amorphous oxide with a metal composition of In:Ga:Zn = 4:1:1, In atom (neighbours O at 2.07, 2.11, 2.13, 2.17, 2.19 and 2.47 Å; nearest metal In at 3.23 Å; 5.08 Å from the defect) at an O vacancy holding one H (charge 0; as H on metal; the missing O was bonded to 3 In and 1 Zn; nearest metals In at 1.9 Å, Ga at 1.9 Å, In at 2.5 Å, In at 3.0 Å and Zn at 3.0 Å); HSE06 on r2SCAN geometries (remark: not checked against measurements; a learned potential made the glass; the structure isn't a minimum in HSE06; it may ionize in a larger cell; this method's Ga and In couplings were 30 to 70% too small in two measured radicals; the isotropic part lacks core polarization; this form is never the stable one in HSE06); isotropic ¹¹⁵In hyperfine coupling 32.0 MHz; principal ¹¹⁵In hyperfine value (smallest in size) 31.3 MHz; principal ¹¹⁵In hyperfine value (middle in size) 31.6 MHz; principal ¹¹⁵In hyperfine value (largest in size) 33.0 MHz
the reaction CF3CO* → CF3* + CO* on Rh(111); r2SCAN+rVV10//rev-vdW-DF2 (remark: not checked against measurements; the slab's lower magnetic state isn't used); reaction energy (each species adsorbed separately) -0.92 eV